Simulation summary

crystal & case & functional & remark & result \\
\hline
H-terminated Si(001)-(2×1) except at the reaction site & reaction CH3* + H* → CH4(g) (recombinative desorption) at neighbouring atoms of two dimers in one row (Ge-CH3 and Ge-H), slab model with a 2.36 nm² lateral cell & r²SCAN+rVV10 & a state with two lone dangling bonds may have a lower, spin-polarized form & zero-point correction to the reaction energy (to the separated products) 0.02 eV \\
Si(111):H (1 H per top Si) & etch step (*Si)3SiH + F(g) → (*Si)3Si• + HF(g) (F• taking H), simulation box with 1.15 nm² in-plane area & r²SCAN+rVV10 & - & zero-point correction to the reaction energy (from the separated reactants to the separated products) 0.04 eV \\
aminated monoclinic HfO$_2$(001) with bridging NH$_2$ and OH densities of 3.8 and 3.8 nm⁻² & etch step *Hf + *NH2 + HF(g) + HF(g) → *Hf-F + HF(g) + NH3(g) (HF turning NH2 into NH3, with a second HF as the proton's relay), periodic surface cell, 1.06 nm² in area & r²SCAN+rVV10 & the surface is metastable, as it has a lower form & zero-point correction to the reaction energy (from the separated reactants to the separated products) 0.00 eV \\
Y$_2$O$_3$ in non-crystalline form & reaction Y-O + H2O → Y-OH + H-O of one molecule with one Y-O bond, at one 2.18 Å bond picked as typical, with the attacked Y bonded to 6 O, and the leaving O to 5 Y at angles of 85°, 103°, 118° and 150° to the bond & r²SCAN+rVV10 & a learned potential made the glass; other bonds change too; the molecule falls apart with no barrier; the attacked bond doesn't fully break & zero-point correction to the reaction energy (from the free gas and the empty glass) 0.11 eV \\